Computed values

With r2SCAN, we obtain for BeCuLi [P4/nmm, tetragonal] a modulus of elasticity in shear of 23 GPa and a Young's modulus of 60 GPa.